Computed values

Q: What does SevenNet-0 (machine-learned potential) give for NiCu3Ru4P4 (P-43m, cubic)?
A: The longitudinal wave speed cL in a polycrystal is 5.481 km s⁻¹, the vt (polycrystal) is 2.082 km s⁻¹ and the θD from the mean sound velocity is 294.2 K.

Q: What does MACE-MPA-0 (machine-learned potential) give for PdFe4V (F-43m, cubic)?
A: The longitudinal wave speed cL in a polycrystal is 6.006 km s⁻¹, the vt (polycrystal) is 3.354 km s⁻¹ and the θD from the mean sound velocity is 476.1 K.

Q: What does DFT-PBEsol give for Be3MgCd2Se6 (C2)?
A: The longitudinal wave speed cL in a polycrystal is 4.525 km s⁻¹, the vt (polycrystal) is 2.358 km s⁻¹ and the θD from the mean sound velocity is 281.8 K.

Q: What does DFT-PBEsol give for VHf2N3 (Immm, orthorhombic)?
A: The longitudinal wave speed cL in a polycrystal is 6.329 km s⁻¹, the vt (polycrystal) is 3.614 km s⁻¹ and the θD from the mean sound velocity is 544.0 K.

Q: What does DFT-PBEsol give for SnCd3Se4 (Pm-3m, cubic)?
A: The longitudinal wave speed cL in a polycrystal is 3.965 km s⁻¹, the vt (polycrystal) is 2.098 km s⁻¹ and the θD from the mean sound velocity is 244.9 K.

Task: estimate the DFT-r2SCAN result for La2MgScNi4Ga4 (C2/m).
Answer: longitudinal wave speed cL in a polycrystal 4.411 km s⁻¹, vt (polycrystal) 2.040 km s⁻¹ and θD from the mean sound velocity 259.9 K

Q: What does DFT-PBEsol give for W5TaTi2 (C2/m, monoclinic)?
A: The longitudinal wave speed cL in a polycrystal is 4.739 km s⁻¹, the vt (polycrystal) is 2.250 km s⁻¹ and the θD from the mean sound velocity is 300.3 K.

Q: What does SevenNet-l3i5 (machine-learned potential) give for InCu3C (Pm-3m, cubic)?
A: The longitudinal wave speed cL in a polycrystal is 4.522 km s⁻¹, the vt (polycrystal) is 1.496 km s⁻¹ and the θD from the mean sound velocity is 214.3 K.

Q: What does DFT-PBEsol give for ZnBeTeSe (Pmc21, orthorhombic)?
A: The longitudinal wave speed cL in a polycrystal is 4.495 km s⁻¹, the vt (polycrystal) is 2.530 km s⁻¹ and the θD from the mean sound velocity is 298.7 K.

Q: What does DFT-HSE06 give for CaIn2PbI5Br (P1)?
A: The longitudinal wave speed cL in a polycrystal is 2.194 km s⁻¹, the vt (polycrystal) is 1.051 km s⁻¹ and the θD from the mean sound velocity is 99.42 K.

Task: estimate the DFT-PBEsol result for AuInTeSe (P1).
Answer: longitudinal wave speed cL in a polycrystal 2.261 km s⁻¹, vt (polycrystal) 1.176 km s⁻¹ and θD from the mean sound velocity 129.6 K

Task: estimate the DFT-HSE06 result for GaGd3O6 (R3, rhombohedral).
Answer: longitudinal wave speed cL in a polycrystal 5.350 km s⁻¹, vt (polycrystal) 2.738 km s⁻¹ and θD from the mean sound velocity 382.9 K

Task: estimate the DFT-PBEsol result for CaSrBa2 (Cmm2, orthorhombic).
Answer: longitudinal wave speed cL in a polycrystal 2.409 km s⁻¹, vt (polycrystal) 1.312 km s⁻¹ and θD from the mean sound velocity 117.0 K

Task: estimate the MACE-MPA-0 (machine-learned potential) result for RhMgLiH6 (F-43m, cubic).
Answer: longitudinal wave speed cL in a polycrystal 5.772 km s⁻¹, vt (polycrystal) 3.503 km s⁻¹ and θD from the mean sound velocity 578.8 K

Task: estimate the DFT-PBEsol result for BaCoO2 (Cmcm).
Answer: longitudinal wave speed cL in a polycrystal 4.990 km s⁻¹, vt (polycrystal) 2.601 km s⁻¹ and θD from the mean sound velocity 347.0 K

Task: estimate the GFN1-xTB (tight binding) result for B3N2P (C222, orthorhombic).
Answer: longitudinal wave speed cL in a polycrystal 13.29 km s⁻¹, vt (polycrystal) 8.320 km s⁻¹ and θD from the mean sound velocity 1374 K

Task: estimate the DFT-HSE06 result for HfZnCuAl (F-43m).
Answer: longitudinal wave speed cL in a polycrystal 4.450 km s⁻¹, vt (polycrystal) 2.166 km s⁻¹ and θD from the mean sound velocity 290.1 K

Q: What does DFT-PBEsol give for Cu2GaAlSe2S2 (P1)?
A: The longitudinal wave speed cL in a polycrystal is 5.154 km s⁻¹, the vt (polycrystal) is 2.670 km s⁻¹ and the θD from the mean sound velocity is 329.5 K.

Task: estimate the MEAM (force field) result for Ni7Mn (Fm-3m, cubic).
Answer: longitudinal wave speed cL in a polycrystal 5.776 km s⁻¹, vt (polycrystal) 3.056 km s⁻¹ and θD from the mean sound velocity 455.9 K

Task: estimate the DFT-PBEsol result for Mg2ScWSO5 (P1).
Answer: longitudinal wave speed cL in a polycrystal 6.405 km s⁻¹, vt (polycrystal) 3.270 km s⁻¹ and θD from the mean sound velocity 473.3 K

Task: estimate the PET-OMAD-S (machine-learned potential) result for BaMg (Pm-3m).
Answer: longitudinal wave speed cL in a polycrystal 2.942 km s⁻¹, vt (polycrystal) 1.701 km s⁻¹ and θD from the mean sound velocity 165.5 K

Q: What does EAM (force field) give for CuMo2Ti (F-43m, cubic)?
A: The longitudinal wave speed cL in a polycrystal is 5.470 km s⁻¹, the vt (polycrystal) is 2.922 km s⁻¹ and the θD from the mean sound velocity is 389.0 K.

Task: estimate the DFT-PBEsol result for Sr6Te3S2Se (C2, monoclinic).
Answer: longitudinal wave speed cL in a polycrystal 4.066 km s⁻¹, vt (polycrystal) 2.381 km s⁻¹ and θD from the mean sound velocity 248.1 K

Q: What does DFT-PBEsol give for CaTlInBr4 (Cm)?
A: The longitudinal wave speed cL in a polycrystal is 2.068 km s⁻¹, the vt (polycrystal) is 1.206 km s⁻¹ and the θD from the mean sound velocity is 123.8 K.

Task: estimate the PET-OMat-S (machine-learned potential) result for CoNbSi (F-43m, cubic).
Answer: longitudinal wave speed cL in a polycrystal 7.057 km s⁻¹, vt (polycrystal) 3.781 km s⁻¹ and θD from the mean sound velocity 509.8 K

Task: estimate the DFT-PBEsol result for ZrAlB4 (Pmmm) (1 + 1 superlattice).
Answer: longitudinal wave speed cL in a polycrystal 9.355 km s⁻¹, vt (polycrystal) 5.511 km s⁻¹ and θD from the mean sound velocity 865.4 K

Task: estimate the DFT-r2SCAN result for PtCu2Ru3Zr3Sc3 (Imm2, orthorhombic).
Answer: longitudinal wave speed cL in a polycrystal 5.035 km s⁻¹, vt (polycrystal) 2.346 km s⁻¹ and θD from the mean sound velocity 305.0 K

Q: What does PET-OMat-S (machine-learned potential) give for NiNb3 (Pm-3n, cubic)?
A: The longitudinal wave speed cL in a polycrystal is 5.697 km s⁻¹, the vt (polycrystal) is 2.973 km s⁻¹ and the θD from the mean sound velocity is 388.4 K.

Q: What does DFT-PBEsol give for In2SeBr2Cl2 (Fmmm)?
A: The longitudinal wave speed cL in a polycrystal is 2.306 km s⁻¹, the vt (polycrystal) is 1.080 km s⁻¹ and the θD from the mean sound velocity is 115.5 K.

Q: What does PET-OMat-S (machine-learned potential) give for Mn2FeGe (F-43m)?
A: The longitudinal wave speed cL in a polycrystal is 6.435 km s⁻¹, the vt (polycrystal) is 3.508 km s⁻¹ and the θD from the mean sound velocity is 514.3 K.

Task: estimate the HISS result for Bi2Li2Rb3K (Pm, monoclinic).
Answer: longitudinal wave speed cL in a polycrystal 2.437 km s⁻¹, vt (polycrystal) 1.364 km s⁻¹ and θD from the mean sound velocity 131.6 K

Task: estimate the DFT-PBEsol result for ZrHfO2 (P321, trigonal).
Answer: longitudinal wave speed cL in a polycrystal 6.250 km s⁻¹, vt (polycrystal) 3.591 km s⁻¹ and θD from the mean sound velocity 512.7 K